First-principles data

[ωB97X-D3(BJ)] gaseous ReO3(OMe)⁺, doublet, cation of: methoxotrioxorhenium: Hirshfeld charge on the Re atom = 1.11 e, least positive Hirshfeld charge on one lone O on the central Re = -0.15 e, most positive Hirshfeld charge on one lone O on the central Re = -0.02 e, Hirshfeld charge on the methoxo ligand = 0.19 e, Hirshfeld spin population on the Re atom = -0.06, lowest Hirshfeld spin population on one lone O on the central Re = 0.03
[HSE06 on r2SCAN geometries] a-In–Ga–Zn–O with cation ratio In:Ga:Zn = 4:2:3, Ga atom (bonded to 4 O; to 5 O without the defect; 2.21 Å from the defect) at an O vacancy (charge +2; the missing O was bonded to 1 In, 2 Ga and 1 Zn; nearest metals In at 2.2 Å, Ga at 2.2 Å, Ga at 2.4 Å, Zn at 3.1 Å and Ga at 3.2 Å) (remark: such values missed their lab check; a learned potential made the glass; the structure isn't a minimum in HSE06): quadrupole coupling C_Q of ⁷¹Ga = -25.8 MHz
[optB88-vdW//rev-vdW-DF2] loss of one H atom from adsorbed C2H6 to the Mo(111) surface, leaving C2H5* and H* (remark: the same calculation in rev-vdW-DF2 missed its lab check): activation barrier from the adsorbed reactant = 0.63 eV, energy of the transition state relative to the gas-phase reactant = 0.30 eV
[B2GP-PLYP-D3(BJ)//ωB97X-D3(BJ)] electron-impact ion-pair formation from gas-phase InH2Cl giving InH2⁺ and Cl⁻ (remark: not checked against measurements): thermochemical threshold energy at 0 K = 7.31 eV